Relaxed structures from a DFT study of an ordered monolayer of the thiol C12H23F3S (R-SH → RS* + H*, R = 12,12,12-trifluorododecyl, H* on a surface anion) on bare rutile TiO2(110)

They can include metastable forms, forms that only their symmetry keeps from distorting, and reference structures, such as a clean host or a free molecule. Many lattices were held, and may come from another functional. Learned potentials proposed many of the starting structures, and made any amorphous part.

A slab (36 C, 9 F, 77 H, 52 O, 3 S and 24 Ti atoms), relaxed in rev-vdW-DF2 with the first 36 atoms held:
201
Lattice="-10.9719 0 0 1.4492 -6.9734 0 0 0 48" pbc="T T F"
H -8.829 -6.47 1
H -6.449 -4.726 1
H -4.068 -2.983 1
H -1.687 -1.239 1
H -3.322 -5.462 1.433
O -7.039 -5.392 1.391
H -0.941 -3.719 1.433
O -4.658 -3.648 1.391
H -9.533 -1.975 1.433
O -2.277 -1.905 1.391
O -10.869 -0.162 1.391
H -7.152 -0.232 1.433
O -2.846 -6.102 2.001
O -0.466 -4.358 2.001
O -9.057 -2.615 2.001
O -6.676 -0.872 2.001
O -0.491 -6.821 3.27
O -5.202 -5.382 3.27
Ti -7.142 -5.23 3.27
Ti -1.656 -5.23 3.27
O -9.082 -5.078 3.27
O -2.821 -3.639 3.27
Ti -4.761 -3.487 3.27
Ti 0.725 -3.487 3.27
O -6.701 -3.335 3.27
O -0.441 -1.895 3.27
Ti -7.867 -1.743 3.27
Ti -2.381 -1.743 3.27
O -4.321 -1.591 3.27
O -9.032 -0.152 3.27
Ti -5.486 0 3.27
Ti 0 0 3.27
O -2.846 -6.102 4.538
O -0.466 -4.358 4.538
O -9.057 -2.615 4.538
O -6.676 -0.872 4.538
O -9.479 -6.964 5.329
O -7.141 -5.258 5.329
O -4.756 -3.513 5.294
O -2.34 -1.74 5.294
Ti -3.551 -2.624 6.401
Ti -5.998 -4.432 6.518
O -7.104 -2.781 6.55
O -4.707 -1.035 6.534
Ti -1.101 -0.816 6.515
O -0.893 -6.264 6.561
Ti -2.827 -6.111 6.563
O -4.766 -5.955 6.579
O -9.482 -4.514 6.586
O -2.401 -4.212 6.556
Ti -9.04 -2.622 6.564
O -0.008 -2.464 6.566
O -8.599 -0.73 6.6
Ti -8.312 -6.108 6.722
Ti -0.45 -4.354 6.689
Ti -6.656 -0.895 6.682
O -4.734 -3.458 7.833
O -2.373 -1.775 7.833
O -7.111 -5.216 7.899
O -0.006 -0.017 7.905
O -2.818 -6.126 8.547
O -0.467 -4.345 8.573
O -9.042 -2.628 8.571
O -6.625 -0.924 8.567
Ti -4.748 -3.504 9.615
Ti -2.353 -1.765 9.614
O -5.148 -5.376 9.839
O -0.516 -6.875 9.903
Ti -1.703 -5.259 9.929
Ti -10.191 -3.446 9.936
Ti -7.89 -1.807 9.932
Ti -5.391 -0.013 9.904
Ti 1.433 -6.956 10.022
Ti -7.083 -5.271 10.023
O -9.041 -5.098 9.983
O -2.817 -3.63 9.985
O -6.626 -3.334 9.976
O -0.476 -1.92 10.003
O -4.278 -1.636 9.997
O -9.023 -0.157 9.967
O -2.838 -6.116 11.087
O -9.032 -2.63 11.1
O -0.421 -4.431 11.197
O -6.685 -0.82 11.201
H 0.062 -5.078 11.813
H -7.154 -0.159 11.804
H -4.396 -4.805 12.03
H -5.401 -3.299 12.148
H -2.098 -1.355 12.139
S 1.207 -6.765 12.402
S -6.719 -5.305 12.414
C -5.194 -4.294 12.594
C -1.575 -0.904 13.003
H -8.928 -3.62 13.225
H -1.558 -6.29 13.279
H -1.081 -1.73 13.547
H -9.451 -1.038 13.799
C -2.579 -0.143 13.875
C -4.731 -4.089 14.036
H -3.681 -3.736 13.985
H -5.709 -2.182 14.146
H -3.425 -0.823 14.097
S -9.555 -3.386 14.403
H -7.921 -1.599 14.527
H -4.702 -5.06 14.566
C -9.019 -1.648 14.607
C -5.565 -3.066 14.802
H 0.48 -6.18 14.98
H -1.462 -4.632 15.025
H -6.575 -3.473 15.001
C -0.538 -6.567 15.177
H -8.127 -6.006 15.479
C -1.365 -5.432 15.784
H -3.862 -2.311 15.899
H -1.87 -0.416 15.91
H -2.394 -5.779 16.004
C -9.477 -1.148 15.971
H -5.745 -0.616 15.971
H -6.56 -6.532 16.109
C -4.912 -2.6 16.103
H -10.575 -1.264 16.058
C -7.653 -6.662 16.233
H -1.465 -2.837 16.717
C -5.64 -1.414 16.735
H 0.333 -4.609 16.824
H -4.86 -3.439 16.824
H -9.039 -1.788 16.762
C -0.727 -4.841 17.042
H -6.671 -1.713 17.007
H -8.2 -4.099 17.242
C -1.415 -3.572 17.546
C -8.063 -6.221 17.638
H -4.299 -5.817 17.727
H -3.898 -0.56 17.691
H -9.154 -6.364 17.761
H -0.716 -5.601 17.849
H -6.616 -4.623 17.834
H -2.465 -3.794 17.818
C -7.705 -4.773 17.969
C -4.937 -0.832 17.959
H -7.584 -6.891 18.381
H -1.458 -0.933 18.446
C -4.205 -6.581 18.526
H 0.345 -2.704 18.451
C -0.698 -2.94 18.74
H -4.853 -1.609 18.744
H -5.241 -6.86 18.802
H -8.245 -2.249 19.07
C -1.371 -1.672 19.267
C -8.098 -4.383 19.393
H -2.479 -5.664 19.461
H -9.187 -4.53 19.528
H -4.355 -3.982 19.484
H -0.627 -3.679 19.56
H -6.649 -2.791 19.603
H -2.409 -1.909 19.573
C -3.511 -5.957 19.734
C -7.734 -2.946 19.763
H -7.605 -5.077 20.105
H -10.576 -0.77 20.13
H 0.043 -6 20.231
C -4.256 -4.742 20.285
C -0.63 -1.042 20.447
H -3.407 -6.714 20.537
H -5.29 -5.04 20.55
H -8.284 -0.45 20.897
C 0.114 -6.781 21.009
H -2.554 -3.796 21.234
C -8.095 -2.579 21.202
H -4.424 -2.123 21.285
H -0.522 -1.79 21.251
H -2.369 -0.073 21.29
H -9.177 -2.731 21.362
H -6.656 -0.964 21.357
C -3.574 -4.118 21.502
C -7.729 -1.141 21.564
H -7.59 -3.274 21.902
H -9.139 -5.832 21.96
F -0.194 -4.077 22.023
C -4.363 -2.926 22.041
C 0.839 -6.224 22.236
H -3.455 -4.875 22.297
H -5.396 -3.218 22.297
H -6.852 -5.64 22.63
C 0.092 -5.103 22.908
C -8.028 -0.791 23.022
H -0.464 -0.035 22.996
F -2.477 -1.897 23.095
H -5.209 -6.075 23.167
H -9.087 -1.007 23.245
C -6.28 -6.294 23.313
C -3.772 -2.316 23.287
F -1.109 -5.509 23.418
H -7.428 -1.43 23.693
F -4.485 -1.21 23.682
F 0.797 -4.54 23.928
F -3.753 -3.182 24.335
C -6.628 -5.865 24.717
F -6.459 -4.513 24.877
F -7.932 -6.14 25.032
F -5.854 -6.48 25.655

A slab (36 C, 9 F, 77 H, 52 O, 3 S and 24 Ti atoms), relaxed in rev-vdW-DF2 with the first 36 atoms held:
201
Lattice="9.5227 6.9734 0 -3.8299 5.23 0 0 0 48" pbc="T T F"
H -3.136 5.734 1
H -0.756 7.477 1
H 1.625 9.221 1
H 4.006 10.964 1
H -0.01 4.998 1.433
H 2.371 6.741 1.433
O -1.346 6.812 1.391
H 4.751 8.485 1.433
O 1.035 8.555 1.391
H 7.132 10.228 1.433
O 3.415 10.299 1.391
O 5.796 12.042 1.391
O -1.915 2.615 2.001
O 0.466 4.358 2.001
O 2.846 6.102 2.001
O 5.227 7.845 2.001
Ti 0 0 3.27
Ti 2.381 1.743 3.27
O 0.441 1.895 3.27
Ti -0.725 3.487 3.27
Ti 4.761 3.487 3.27
O 2.821 3.639 3.27
O -1.89 5.078 3.27
Ti 1.656 5.23 3.27
Ti 7.142 5.23 3.27
O 5.202 5.382 3.27
O 0.491 6.821 3.27
Ti 4.037 6.973 3.27
O 7.583 7.125 3.27
O 2.871 8.565 3.27
Ti 6.417 8.717 3.27
O 5.252 10.308 3.27
O -1.915 2.615 4.538
O 0.466 4.358 4.538
O 2.846 6.102 4.538
O 5.227 7.845 4.538
O -3.786 5.221 5.295
O -1.404 6.966 5.322
O 0.947 8.685 5.323
O 3.325 10.426 5.295
Ti 4.528 11.319 6.4
O 0.038 2.443 6.544
O 2.428 4.192 6.54
O 4.814 5.938 6.543
Ti -2.534 6.145 6.527
O 7.191 7.677 6.533
Ti 2.073 9.514 6.518
Ti -1.897 2.6 6.629
Ti 0.491 4.336 6.589
O -1.455 4.495 6.583
Ti 2.878 6.08 6.585
O 0.932 6.237 6.592
O 3.311 7.984 6.591
O 5.68 9.731 6.571
Ti -0.236 7.822 6.724
Ti 5.253 7.83 6.652
O 7.17 5.253 7.839
O 5.68 12.189 7.838
O -1.452 6.962 7.888
O 0.959 8.731 7.895
O 0.532 4.3 8.55
O 2.907 6.029 8.557
O 5.285 7.807 8.576
O 7.622 9.548 8.564
Ti -3.812 5.213 9.617
Ti 3.341 10.44 9.621
Ti 1.704 5.191 9.745
Ti -0.773 3.392 9.917
O -1.903 5.042 9.883
O 0.527 6.792 9.884
O 2.945 8.571 9.88
O 0.444 1.85 9.955
O 5.264 5.345 9.984
Ti 4.156 6.981 9.957
O 7.636 7.078 10.025
Ti 0.986 8.663 10.022
Ti 6.437 8.696 10.047
O 5.257 10.316 9.976
O 2.841 3.581 10.055
Ti -1.434 6.914 10.102
O -1.887 2.623 11.131
O 0.448 4.413 11.125
O 2.831 6.118 11.165
O 5.241 7.819 11.15
H 0.101 5 11.843
H 2.345 6.766 11.767
H 6.418 5.32 12.204
S -1.497 6.494 12.434
S 1.271 8.527 12.395
H 3.62 9.088 12.451
H 2.418 3.669 12.612
H 8.189 8.194 12.763
C 2.704 9.609 12.778
H 0.817 2.967 12.985
C 1.897 2.881 13.174
H -1.919 3.471 13.8
H 5.598 6.618 14.064
S 8.322 8.151 14.111
H 6.23 9.386 14.215
C 2.762 9.952 14.266
H 2.054 5.212 14.455
H 4.511 5.291 14.518
C 7.282 9.62 14.456
H 3.754 10.401 14.464
C 2.146 3.057 14.663
H 0.49 4.44 14.725
C 5.516 5.716 14.702
H 3.226 3.016 14.891
H 2.705 9.023 14.865
C 1.551 4.419 15.045
H 1.648 2.251 15.233
H -2.618 5.107 15.61
C -2.092 3.034 15.924
H 4.962 8.153 15.918
H 5.54 11.055 16.049
H -1.024 3.223 16.146
C 5.656 6.125 16.168
H 1.322 6.901 16.195
C -2.915 4.273 16.273
H 6.707 6.419 16.359
H 3.686 7.014 16.358
C 1.616 4.782 16.525
H -0.168 5.997 16.47
C 4.741 7.282 16.565
H 7.129 9.16 16.569
H 5.459 5.251 16.822
C 0.882 6.091 16.811
H 2.671 4.859 16.852
H 1.167 3.968 17.13
H 0.517 1.544 17.388
C -2.777 4.707 17.732
H 8.679 7.485 17.834
H 4.331 9.768 17.758
H 4.371 3.376 17.913
H -1.711 4.908 17.959
C 4.883 7.695 18.03
C 0.222 0.716 18.063
H 2.909 2.432 18.203
H 2.978 8.715 18.178
C 0.902 6.507 18.278
H 5.95 7.904 18.25
C 4.044 8.916 18.404
H 6.449 10.848 18.399
C 0.125 7.793 18.542
H 1.951 6.63 18.61
H 4.608 6.841 18.682
H 0.481 5.691 18.9
H -0.196 3.237 19.156
C 0.35 1.173 19.515
H -1.552 2.202 19.601
H 3.511 5.065 19.583
H 7.548 6.182 19.596
H 1.414 1.38 19.743
C -0.488 2.411 19.835
H 2.097 4.072 19.93
C 4.185 9.321 19.871
C 3.965 3.001 20.005
H 6.146 5.181 19.983
H 5.254 9.497 20.104
H 0.057 0.345 20.189
C 3.141 4.259 20.246
C 7.214 5.34 20.233
H 1.177 8.405 20.335
H 3.872 8.482 20.523
H -0.251 7.411 20.641
H -0.928 4.932 20.943
H 2.452 6.714 21.055
C -0.368 2.874 21.287
H -2.284 3.874 21.328
H 7.005 7.857 21.373
H 0.69 3.103 21.516
C -1.232 4.092 21.601
C 3.155 4.758 21.692
H 1.176 5.655 21.679
C 7.341 5.73 21.707
C 2.224 5.962 21.829
H 5.533 6.952 21.779
H -0.641 2.049 21.968
H 4.183 5.028 21.991
C 6.609 7.04 22
H 4.579 11.065 21.972
H 3.114 10.154 22.349
H 2.836 3.96 22.385
H -1.445 6.659 22.664
H -2.964 5.764 22.897
C -1.177 4.534 23.066
C -1.925 5.855 23.249
C 2.294 6.679 23.152
F 1.333 7.661 23.23
F 3.5 7.311 23.323
H -0.131 4.644 23.398
C 6.721 7.491 23.436
F 6.106 8.703 23.625
H -1.625 3.756 23.706
F 8.029 7.655 23.824
F 2.118 5.852 24.215
F 6.163 6.608 24.306
F 1.169 2.319 24.741
C -2 6.345 24.674
F -0.766 6.542 25.224
F -2.669 5.477 25.486

A slab (36 C, 9 F, 77 H, 52 O, 3 S and 24 Ti atoms), relaxed in rev-vdW-DF2 with the first 36 atoms held:
201
Lattice="-10.9719 0 0 1.4492 -6.9734 0 0 0 48" pbc="T T F"
H -8.829 -6.47 1
H -6.449 -4.726 1
H -4.068 -2.983 1
H -1.687 -1.239 1
H -3.322 -5.462 1.433
O -7.039 -5.392 1.391
H -0.941 -3.719 1.433
O -4.658 -3.648 1.391
H -9.533 -1.975 1.433
O -2.277 -1.905 1.391
O -10.869 -0.162 1.391
H -7.152 -0.232 1.433
O -2.846 -6.102 2.001
O -0.466 -4.358 2.001
O -9.057 -2.615 2.001
O -6.676 -0.872 2.001
O -0.491 -6.821 3.27
O -5.202 -5.382 3.27
Ti -7.142 -5.23 3.27
Ti -1.656 -5.23 3.27
O -9.082 -5.078 3.27
O -2.821 -3.639 3.27
Ti -4.761 -3.487 3.27
Ti 0.725 -3.487 3.27
O -6.701 -3.335 3.27
O -0.441 -1.895 3.27
Ti -7.867 -1.743 3.27
Ti -2.381 -1.743 3.27
O -4.321 -1.591 3.27
O -9.032 -0.152 3.27
Ti -5.486 0 3.27
Ti 0 0 3.27
O -2.846 -6.102 4.538
O -0.466 -4.358 4.538
O -9.057 -2.615 4.538
O -6.676 -0.872 4.538
O -7.124 -5.236 5.317
O -4.744 -3.491 5.304
O -2.362 -1.749 5.317
O -10.953 -0.006 5.311
Ti -5.94 -4.369 6.471
Ti -3.54 -2.617 6.47
O -0.897 -6.271 6.561
Ti -8.368 -6.144 6.57
Ti -2.827 -6.117 6.61
O -4.772 -5.946 6.573
O -9.471 -4.515 6.568
O -2.403 -4.206 6.567
O -7.096 -2.781 6.571
Ti -9.038 -2.626 6.605
O -0.016 -2.466 6.571
O -4.716 -1.035 6.574
Ti -1.12 -0.838 6.573
O -8.602 -0.72 6.566
Ti -0.457 -4.357 6.698
Ti -6.668 -0.87 6.691
O -7.111 -5.244 7.855
O -4.742 -3.495 7.89
O -2.369 -1.749 7.856
O -10.957 -0.004 7.867
O -2.819 -6.089 8.568
O -0.469 -4.368 8.566
O -9.043 -2.608 8.554
O -6.679 -0.865 8.575
Ti -7.139 -5.24 9.644
Ti -2.355 -1.748 9.648
Ti -4.748 -3.479 9.751
Ti -1.73 -5.283 9.93
O -9.039 -5.077 9.935
Ti -10.168 -3.417 9.908
O -0.466 -1.917 9.938
O -4.279 -1.6 9.915
O -0.478 -6.864 10.035
O -5.23 -5.371 9.99
O -2.793 -3.598 10.014
O -6.689 -3.381 9.97
Ti -7.836 -1.752 10.013
O -9.027 -0.113 10.03
Ti -5.505 -0.003 10.031
Ti -9.511 -6.965 10.124
O -2.843 -6.09 11.126
O -9.049 -2.626 11.11
O -0.409 -4.398 11.205
O -6.647 -0.908 11.152
H 0.081 -5.008 11.816
H -3.85 -1.132 12.247
H -8.732 -0.382 12.369
S 1.313 -6.944 12.482
S -4.81 -3.339 12.475
H -5.932 -2.573 12.469
H -2.658 -2.398 12.699
C -3.659 -1.986 12.914
H -7.765 -4.802 12.98
H -1.725 -4.387 13.073
C -7.939 -6.962 13.151
C -7.445 -5.611 13.669
H -6.338 -5.62 13.651
H -3.673 -6.891 14.034
H -9.403 -0.73 13.968
H 0.491 -4.08 14.081
S -1.799 -4.739 14.378
C -3.752 -1.557 14.369
H -0.779 -1.89 14.519
H -2.873 -0.91 14.551
H -5.914 -1.37 14.679
C -4.997 -0.753 14.749
H -8.097 -3.17 14.812
C -0.234 -3.951 14.9
H -3.642 -2.442 15.022
H -9.012 -5.516 15.149
C -7.929 -5.308 15.088
C -0.322 -2.49 15.327
H -10.255 -2.118 15.43
C -7.652 -3.875 15.544
H -6.561 -3.684 15.523
H -4.368 -5.297 15.744
H 0.115 -4.572 15.742
H -7.445 -6.018 15.786
C -4.827 -0.198 16.165
H -2.344 -6.789 16.252
H -1.451 -0.15 16.276
C -4.323 -6.04 16.564
H -2.097 -2.574 16.581
H -8.374 -1.44 16.596
H -5.351 -6.42 16.705
C -1.044 -2.243 16.651
C -8.202 -3.569 16.939
H -4.899 -1.025 16.899
H -9.283 -3.799 16.968
C -0.981 -0.771 17.065
H 0.081 -0.453 17.101
H -0.578 -2.865 17.442
C -7.986 -2.122 17.38
H -6.901 -1.917 17.449
H -4.723 -3.413 17.473
H -2.796 -5.003 17.677
H -7.735 -4.251 17.676
C -3.836 -5.349 17.839
H -0.494 -5.326 18.044
C -4.686 -4.165 18.288
H -7.359 -6.627 18.386
H -5.729 -4.497 18.448
H -2.709 -0.73 18.375
C -1.635 -0.463 18.412
H -9.742 -1.988 18.641
H -3.781 -6.092 18.66
C -8.655 -1.79 18.714
C -0.034 -5.97 18.82
H 1.043 -5.706 18.831
H -5.039 -1.556 19.249
H -1.185 -1.107 19.193
C -8.433 -0.346 19.166
H -7.345 -0.151 19.246
H -3.123 -3.168 19.41
H -8.278 -2.477 19.495
C -4.165 -3.509 19.567
H -0.849 -3.507 19.856
C -5.025 -2.338 20.034
H -6.072 -2.679 20.146
H -1.735 -5.846 20.155
C -0.647 -5.639 20.18
H -7.747 -4.842 20.255
H -4.12 -4.267 20.374
H -10.199 -0.169 20.405
C -9.106 -0.022 20.5
C -0.415 -4.19 20.612
H 0.673 -3.979 20.615
H -0.229 -6.318 20.95
C -7.377 -5.576 20.995
H -4.035 -6.744 21.094
H -6.287 -5.418 21.083
H -3.533 -1.327 21.246
H -8.773 -0.745 21.266
C -4.557 -1.728 21.355
H -1.104 -1.714 21.759
C -5.503 -0.614 21.807
H -6.538 -0.987 21.858
H -2.092 -4.028 21.975
C -0.997 -3.872 21.99
F -8.148 -2.955 22.029
H -4.521 -2.513 22.129
H -9.135 -5.437 22.277
C -8.042 -5.325 22.35
C -0.684 -2.453 22.465
H 0.409 -2.303 22.47
H -0.604 -4.593 22.728
C -7.777 -3.958 22.913
H -7.695 -6.052 23.102
F -2.46 -6.508 23.224
F -6.455 -3.742 23.185
C -5.179 -0.048 23.164
F -4.582 -5.999 23.495
F 0.352 -6.788 23.66
H -2.338 -2.18 23.875
C -1.236 -2.195 23.87
F -8.469 -3.724 24.063
F -5.269 -0.981 24.156
C -0.768 -0.891 24.456
H -0.913 -2.988 24.565
F -10.375 -0.847 24.604
F -1.307 -0.647 25.683

A slab (36 C, 9 F, 77 H, 52 O, 3 S and 24 Ti atoms), relaxed in rev-vdW-DF2 with the first 36 atoms held:
201
Lattice="-10.9719 0 0 1.4492 -6.9734 0 0 0 48" pbc="T T F"
H -8.829 -6.47 1
H -6.449 -4.726 1
H -4.068 -2.983 1
H -1.687 -1.239 1
H -3.322 -5.462 1.433
O -7.039 -5.392 1.391
H -0.941 -3.719 1.433
O -4.658 -3.648 1.391
H -9.533 -1.975 1.433
O -2.277 -1.905 1.391
O -10.869 -0.162 1.391
H -7.152 -0.232 1.433
O -2.846 -6.102 2.001
O -0.466 -4.358 2.001
O -9.057 -2.615 2.001
O -6.676 -0.872 2.001
O -0.491 -6.821 3.27
O -5.202 -5.382 3.27
Ti -7.142 -5.23 3.27
Ti -1.656 -5.23 3.27
O -9.082 -5.078 3.27
O -2.821 -3.639 3.27
Ti -4.761 -3.487 3.27
Ti 0.725 -3.487 3.27
O -6.701 -3.335 3.27
O -0.441 -1.895 3.27
Ti -7.867 -1.743 3.27
Ti -2.381 -1.743 3.27
O -4.321 -1.591 3.27
O -9.032 -0.152 3.27
Ti -5.486 0 3.27
Ti 0 0 3.27
O -2.846 -6.102 4.538
O -0.466 -4.358 4.538
O -9.057 -2.615 4.538
O -6.676 -0.872 4.538
O -7.139 -5.254 5.305
O -4.736 -3.501 5.291
O -2.333 -1.743 5.306
O -10.951 -0.019 5.335
Ti -5.956 -4.393 6.436
O -0.894 -6.268 6.546
O -7.097 -2.78 6.548
Ti -3.489 -2.583 6.468
O -4.719 -1.035 6.534
Ti -8.369 -6.162 6.592
Ti -2.832 -6.116 6.593
O -4.772 -5.956 6.566
O -9.472 -4.514 6.556
Ti -0.439 -4.361 6.57
O -2.392 -4.215 6.561
Ti -9.035 -2.625 6.642
O -0.012 -2.479 6.589
Ti -6.658 -0.889 6.636
O -8.589 -0.723 6.581
Ti -1.149 -0.851 6.68
O -4.763 -3.477 7.809
O -9.509 -6.96 7.895
O -7.098 -5.23 7.885
O -2.393 -1.759 7.88
O -2.818 -6.14 8.545
O -0.425 -4.421 8.535
O -9.015 -2.613 8.563
O -6.641 -0.89 8.572
Ti -4.743 -3.498 9.583
Ti -7.115 -5.263 9.74
Ti -1.635 -5.227 9.722
O -5.142 -5.369 9.936
O -9.035 -5.069 9.932
O -2.839 -3.703 9.855
Ti -10.15 -3.434 9.921
O -0.425 -1.894 9.89
Ti -2.342 -1.767 9.878
Ti -5.543 -0.067 9.947
O -0.469 -6.834 9.989
O -6.641 -3.363 9.974
Ti -7.836 -1.77 10.038
O -4.299 -1.65 9.976
O -9.013 -0.138 9.991
Ti -9.51 -6.952 10.137
O -0.518 -4.301 11.117
O -9.055 -2.624 11.124
O -6.636 -0.883 11.141
O -2.781 -6.145 11.19
H -2.265 -6.788 11.73
H -1.027 -3.635 11.69
H -4.338 -3.237 12.057
S -2.239 -2.05 12.332
S -7.061 -4.898 12.497
H -5.964 -4.103 12.463
S -10.835 -0.02 12.466
H -0.599 -5.976 12.805
C -3.715 -2.943 12.923
H -10.01 -4.066 13.116
H -5.517 -6.65 13.152
H -4.839 -1.159 13.325
C 0.298 -6.102 13.427
H -3.382 -3.881 13.404
C -6.332 -6.118 13.665
H -7.147 -6.838 13.835
C -4.519 -2.062 13.879
C 0.803 -4.765 13.954
H -5.454 -2.578 14.172
H 0.049 -6.784 14.258
H -9.18 -4.912 14.413
H -1.154 -4.062 14.629
H 0.137 -2.019 14.57
H -4.944 -4.888 14.783
H -2.709 -1.374 14.84
C -5.859 -5.48 14.973
C -0.112 -4.125 15.002
H -7.226 -3.804 15.036
H -3.064 -6.62 15.079
C -3.74 -1.645 15.131
H -9.476 -2.743 15.433
C 0.389 -2.726 15.384
H -5.545 -6.307 15.636
C -6.872 -4.605 15.712
H -3.647 -2.504 15.824
C -4.393 -0.456 15.827
H -0.142 -4.77 15.904
H -7.765 -5.202 15.974
H -5.419 -0.731 16.142
H -0.11 -0.081 16.324
H -1.14 -6.644 16.726
H -5.274 -3.579 16.742
H -1.253 -2.253 16.727
C -0.146 -2.214 16.72
H -7.293 -2.074 16.74
H -2.909 -4.853 16.755
H -9.558 -0.728 16.95
C -2.183 -6.868 17.025
C -6.284 -3.969 16.972
C -10.659 -0.794 17.061
H 0.186 -2.9 17.526
C -7.124 -2.825 17.538
C -2.844 -5.601 17.571
H -6.133 -4.742 17.751
H -8.129 -3.193 17.824
H -3.565 -0.657 17.826
H -3.889 -5.832 17.853
H -9.655 -5.204 18.137
H -5.426 -1.853 18.447
H -1.096 -4.703 18.475
H -2.953 -2.99 18.502
C -0.078 -0.37 18.477
H -7.322 -0.187 18.459
H -1.174 -0.476 18.601
H -8.097 -5.803 18.731
C -6.454 -2.151 18.733
C -9.192 -5.917 18.848
C -2.129 -4.976 18.766
H -10.594 -1.073 19.2
C -2.847 -3.74 19.311
C -7.194 -0.929 19.273
H -2.034 -5.726 19.574
H -3.878 -4.018 19.605
H -6.331 -2.89 19.55
H -8.215 -1.219 19.587
H -9.683 -3.408 19.997
H -4.003 -6.94 20.122
H -1.117 -2.793 20.194
C -9.599 -5.556 20.277
H -5.848 -5.263 20.337
H -3.006 -1.127 20.329
H 0.281 -5.689 20.387
C -6.46 -0.289 20.45
C -2.133 -3.107 20.504
H -8.131 -3.995 20.623
C -9.225 -4.133 20.695
H -9.129 -6.269 20.978
C -5.737 -6.077 21.083
C -2.872 -1.908 21.1
H -6.293 -1.056 21.229
H -2 -3.87 21.292
H -6.761 -6.384 21.367
H -3.884 -2.216 21.418
F -9.807 -1.478 21.722
H -3.973 -5.261 22.036
H -1.124 -0.956 21.983
F -1.591 -6.11 22.099
C -9.696 -3.835 22.121
H 0.182 -3.938 22.2
C -4.996 -5.562 22.317
H -5.764 -3.514 22.318
C -2.11 -1.331 22.295
C -9.347 -2.45 22.593
F -7.996 -2.244 22.692
H -9.257 -4.544 22.844
H -4.888 -6.386 23.042
C -5.705 -4.388 22.988
C -2.814 -0.189 22.972
H -1.947 -2.102 23.065
H -6.736 -4.656 23.27
F -4.033 -0.535 23.474
F -9.882 -2.16 23.81
F -0.634 -6.645 24.003
F -3.705 -3.584 24.024
C -5.017 -3.935 24.252
F -5.625 -2.845 24.805
F -4.997 -4.91 25.208

A slab (24 C, 6 F, 52 H, 39 O, 2 S and 18 Ti atoms), relaxed in rev-vdW-DF2 with the first 27 atoms held:
141
Lattice="-8.5913 1.7433 0 1.4492 -6.9734 0 0 0 48" pbc="T T F"
H -6.449 -4.726 1
H -4.068 -2.983 1
H -1.687 -1.239 1
H -3.322 -5.462 1.433
H -0.941 -3.719 1.433
O -4.658 -3.648 1.391
O -2.277 -1.905 1.391
H -7.152 -0.232 1.433
O -8.488 1.582 1.391
O -0.466 -4.358 2.001
O -6.676 -0.872 2.001
O -4.296 0.872 2.001
O -5.202 -5.382 3.27
Ti -1.656 -5.23 3.27
O -2.821 -3.639 3.27
Ti -4.761 -3.487 3.27
Ti 0.725 -3.487 3.27
O -6.701 -3.335 3.27
O -0.441 -1.895 3.27
Ti -2.381 -1.743 3.27
O -4.321 -1.591 3.27
Ti -5.486 0 3.27
Ti 0 0 3.27
O -1.94 0.152 3.27
O -0.466 -4.358 4.538
O -6.676 -0.872 4.538
O -4.296 0.872 4.538
O -4.749 -3.486 5.293
O -2.345 -1.724 5.309
O 0.002 -0.019 5.311
Ti -5.983 -4.397 6.459
O -2.394 -4.212 6.531
Ti -3.499 -2.574 6.467
O -0.893 -6.251 6.576
Ti -2.839 -6.102 6.584
Ti -0.457 -4.353 6.582
O -7.109 -2.77 6.561
O -0.013 -2.471 6.562
O -4.728 -1.026 6.564
Ti -6.669 -0.877 6.592
O -6.218 1.02 6.553
Ti -1.179 -0.868 6.744
O -4.722 -3.505 7.81
O -7.11 -5.219 7.888
O -2.37 -1.775 7.887
O -6.705 -0.856 8.545
O -2.827 -6.064 8.555
O -0.501 -4.328 8.571
Ti -4.753 -3.479 9.575
Ti -1.645 -5.219 9.773
O -6.667 -3.307 9.844
O -4.351 -1.609 9.826
O -5.152 -5.361 9.863
Ti -7.814 -1.67 9.936
Ti -5.536 -0.018 9.906
O -1.947 0.154 9.946
Ti -7.112 -5.196 9.999
O -2.84 -3.635 10.016
O -0.425 -1.858 10.024
Ti -2.405 -1.739 10.037
O -6.644 -0.881 11.09
O -0.428 -4.411 11.179
O -4.277 0.833 11.177
H 0.042 -5.046 11.797
H -3.873 0.167 11.807
S -6.835 -4.587 12.313
H -3.218 -3.896 12.42
S -2.634 -1.529 12.393
H 0.15 -1.724 12.691
C -3.015 -3.145 13.199
H -6.039 0.712 13.209
C -8.194 0.876 13.332
H -0.917 -3.538 13.416
H -3.93 -3.013 13.8
H -2.121 -5.701 13.93
H -6.971 -1.482 13.925
C -6.829 0.669 13.978
C -1.815 -3.555 14.054
H -0.392 -0.793 14.097
H -5.173 -5.49 14.698
H 0.209 -5.278 14.74
C -1.925 -4.936 14.705
H -4.662 -0.956 14.748
C -6.809 -0.69 14.681
H -1.649 -2.792 14.837
H -2.788 -4.968 15.396
H -5.759 -3.135 15.402
C -5.523 -0.987 15.445
H -7.666 -0.751 15.38
H -2.328 -0.465 15.427
C -0.637 -5.291 15.456
H -7.113 -5.183 16.212
H -0.416 -4.494 16.195
C -5.574 -2.34 16.153
H -5.337 -0.188 16.19
C -2.121 0.331 16.169
H -3.435 -2.649 16.273
H -6.45 -2.362 16.83
H -4.572 -4.817 16.926
C -4.312 -2.668 16.947
H -1.05 -2.142 16.884
C -0.824 0.01 16.917
H -2.969 0.307 16.88
C -0.848 -1.345 17.625
H 0.823 -6.166 17.662
C -4.376 -4.014 17.664
H -4.131 -1.867 17.692
H -7.3 0.049 17.673
H -2.242 -4.368 17.755
H -1.698 -1.371 18.333
C -3.106 -4.339 18.447
H -5.242 -4.022 18.353
H 0.209 -3.827 18.422
C -8.151 0.071 18.381
H -4.806 0.484 18.507
C 0.367 -2.997 19.14
H -7.932 0.884 19.097
C -3.188 -5.655 19.217
H -2.898 -3.518 19.159
H -6.089 -1.575 19.332
H -1.052 -5.964 19.39
H -0.521 -2.986 19.798
H -4.071 -5.632 19.881
C -1.938 -5.936 20.05
C -6.981 -1.537 19.984
H -7.245 -3.703 20.075
H -3.641 -1.128 20.124
H -6.828 -0.704 20.692
H -1.784 -5.106 20.762
C -7.11 -2.849 20.76
C -3.501 -0.281 20.816
F -4.757 -3.263 20.881
F -1.145 -0.682 20.9
H 0.606 -4.569 21.429
H -4.368 -0.268 21.495
C -5.918 -3.166 21.622
C -2.295 -0.599 21.658
F -6.048 -4.355 22.277
F -2.412 -1.797 22.303
F -5.689 -2.208 22.572
F -2.059 0.351 22.614
